Computed values

amorphous SiO2 with 1.4 free OH per nm², one impact of a neutral 50 eV Ar atom, incident at 30° from the normal, on a line that passes 1.65 Å from O 0.6 Å below the top and 1.90 Å from Si 1.2 Å below the top, slab at 0 K, depths below the host's highest atom, negative above it; r2SCAN molecular dynamics (remark: one trajectory, not a mean; a learned potential made the glass); PE gain (t = 26.7 fs): 3.28 eV; PE gain (t = 31.2 fs): 3.32 eV; PE gain (t = 53.6 fs): 11.98 eV; PE gain (t = 60.5 fs): 22.37 eV; PE gain (t = 96.5 fs): 29.57 eV; PE gain (t = 240.5 fs): 20.24 eV
bare TiN(100) surface, one impact of a neutral 50 eV Ar atom, normal incidence, aim offset 0.1 Å from the highest Ti atom, miss distances 0.10 Å from Ti at 0.2 Å depth and 0.10 Å from N at 2.2 Å depth, slab 0 K, depth below the host's highest atom, negative above; r2SCAN molecular dynamics (remark: one trajectory, not a mean); PE gain (t = 0.8 fs): -0.03 eV; PE gain (t = 5 fs): -0.05 eV; PE gain (t = 9.2 fs): -0.02 eV; PE gain (t = 13.4 fs): 0.69 eV; PE gain (t = 17.7 fs): 9.00 eV; PE gain (t = 21.9 fs): 30.38 eV
rearranged form of bare monoclinic HfO2(001), then modified (added HCl: 11.4 per nm²), recoil ejection of H2O from the surface, H2O launched as a whole with 1.796 eV along the outward normal, its O having 1 bond to surface Hf and lying 2.31 Å below the outermost atom, 1.06 nm² surface cell, T = 0 K, single trajectory; r2SCAN molecular dynamics (remark: may be off, as the trajectory didn't conserve energy well); PE gain (t = 161.8 fs): 1.37 eV
Si(100)-(2×1):H with one H per dimer Si atom, one impact of a neutral 50 eV Ar atom, incident along the surface normal, on a trajectory passing 0.35 Å from the H atom 1.4 Å above the top and 0.28 Å from the Si atom at the top, substrate at 0 K, depth measured down from the topmost host atom, negative above it; r2SCAN molecular dynamics (remark: one trajectory, not a mean); PE gain (t = 352.8 fs): 17.74 eV; PE gain (t = 436.4 fs): 19.18 eV
hydroxylated anatase TiO2(001), with 4.7 terminal OH per nm², recoil ejection of Ti(OH) from the surface, single 16.73 eV recoil event, entire Ti(OH) fragment knocked perpendicularly away from the surface, initially held by 4 Ti–O bonds with its Ti atom 2.25 Å lower than the highest atom, lateral cell area 1.28 nm², 0 K; r2SCAN molecular dynamics; PE gain (t = 89.22 fs): 12.52 eV; PE gain (t = 107.56 fs): 11.69 eV; PE gain (t = 124.94 fs): 11.87 eV
a-Si3N4 with NH2 and NH (reconstructed) + 3.4 HF nm⁻², recoil ejection of SiF(NH2) from the surface, single 14.58 eV recoil event, entire SiF(NH2) fragment knocked perpendicularly away from the surface, initially held by 2 Si–N bonds with its Si atom 2.02 Å lower than the highest atom, lateral cell area 1.16 nm², 0 K; r2SCAN molecular dynamics (remark: a learned potential made the glass); PE gain (t = 8.08 fs): 2.19 eV; PE gain (t = 16.67 fs): 5.15 eV; PE gain (t = 29.27 fs): 8.60 eV; PE gain (t = 47.19 fs): 11.83 eV; PE gain (t = 81.17 fs): 10.23 eV; PE gain (t = 119.64 fs): 10.79 eV